N on Si's site near the interface of SiO2 on Si(001) (model 3), 0.8 Å deep in a-SiO2, measured from interface 1
functional: HISS
remark: one site in one model; shallow levels aren't counted; includes a wider rearrangement of the stack; its rebonding leaves an atom further out short of a bond
stable charge with the Fermi level at the VBM of Si: 1 e
stable charge with the Fermi level at the CBM of Si: -1 e

interstitial H near the Si(111)/Si3N4 interface, site in a-Si3N4 at 0.1 Å from interface no. 2, bound to 1 N in the +1 state and to 1 Si in the -1 state
functional: r²SCAN
remark: one site in one model; shallow levels aren't counted
stable charge with the Fermi level at the VBM of Si: 1 e
stable charge with the Fermi level at the CBM of Si: -1 e

interstitial H near the Si(001)/HfSiO4 interface, 0.1 Å into the Si from interface 1, the upper (001) face of Si against HfSiO4, bonded to 1 O at charge +1, bonded to 1 Si at charge -1
functional: TASK
remark: one site in one model; shallow levels aren't counted; includes a wider rearrangement of the stack; its depth differs with its charge
stable charge with the Fermi level at the VBM of Si: 1 e
stable charge with the Fermi level at the CBM of Si: -1 e